[SevenNet-l3i5 (machine-learned potential)] TlCuHfS3 (Cmcm), Zr substituting for Hf, 1 in 6: substitution energy = 0.09 eV
[PBEsol] Rb₄CsF₅(100) (C2/m), 17.4 Å film: ionization potential (IP) = 5.16 eV
[r2SCAN] ZrNi2Ge3 (I4/mmm), Si substituting for Ge (7-fold site), 1 in 12: density of states within about 0.4 eV of the Fermi energy = 0.388 states/eV per atom
[r2SCAN] CoLaSr (Cmcm): lowest zone-center optical phonon frequency (negative if imaginary) = 30.49 cm^-1
[MACE-MPA-0 (machine-learned potential)] ZrNb5Au2 (P-4m2): E_form = -0.12 eV/atom
[PBEsol] Sc₄BBi₂(001) (I4/mmm), 15.0 Å film: density of states within about 0.2 eV of the Fermi energy = 0.729 states/eV per atom
[r2SCAN] Hf6C (P-31m), neutral Hf vacancy, 28-atom cell, C-rich: energy of formation = 3.48 eV
[WC] CmCd₃O₄ (Pm3̄m): maximum spin magnetic moment on a single atom = 6.607 μB
[WC] AuCa₂O₂Br(112̄0) (R3̄m), 7.5 Å film: electron affinity χ = 1.41 eV
[optB88-vdW] CaCl2, (101) film, about 14 Å thick, with Br for the outermost Cl: electron affinity χ = 2.48 eV
[PBEsol] RbNa2As (Pmmn): E_form = -0.36 eV/atom
[LDA] AlKS₂(001) (C2/c), 7.6 Å film: electron affinity χ = 2.58 eV
[vdW-DF3-opt2] RhIrCr₆ (Pm3̄): density of states within about 0.4 eV of the Fermi energy = 1.407 states/eV per atom
[PBEsol] AlTi₂N (R3m), vanadium substituting for titanium (site 2 of 2), 1 in 14: density of states within about 0.4 eV of the Fermi energy = 0.444 states/eV per atom
[PBEsol] PbGe₅SSe₅ (Pm): cell volume per atom = 22.6 Å^3/atom
[HSE06] MgCdZnSe3 (Imm2), (010) surface, 6.2 Å film: ionization potential (IP) = 6.22 eV
[r2SCAN] BeLiNaGeSe₄ (I4̄): stiffness matrix element C44 = 24.34 GPa, largest normal-mode wavenumber at the simulation cell's Brillouin-zone center = 469.4 cm^-1, Poisson's ratio (Voigt–Reuss–Hill average) = 0.329, longitudinal sound velocity v_l (polycrystalline) = 3.880 km s⁻¹, S-wave velocity of the polycrystalline material = 1.960 km s⁻¹, Debye characteristic temperature from elastic data = 229.8 K
[PBEsol] zincblende SiGe, zinc substituting for silicon, 1 in 27 (remark: doubtful: the moment doesn't fit the electron count, so bands are partly filled on this k-mesh): total spin moment per cell = 0.750 μB, maximum spin magnetic moment on a single atom = 0.049 μB
[LDA] In₂ScYN₄ (I4/mmm): theoretical energy separation between the highest filled and lowest empty states = 0.000 eV
[vdW-DF] Sc2Se3 (R-3m), sheet, 3 layers: ionization potential (IP) = 6.35 eV
[r²SCAN+SOC] AlB2-type hafnium diboride, titanium substituting for hafnium, 1 in 8: density of states within about 0.4 eV of the Fermi energy = 0.105 states/eV per atom
[PBEsol] Ni₂La₂O₅(101) (P4₂/m), 8.3 Å film (remark: doubtful: the cell isn't fully relaxed): theoretical band gap = 0.44 eV
[HISS] Ti4NiCu (P4/mmm): density of states within about 0.4 eV of the Fermi energy = 0.480 states/eV per atom
[PET-OMat-S (machine-learned potential)] RuNb₈(101) (I4/mmm), 12.3 Å film: surface energy per unit area = 2.38 J/m2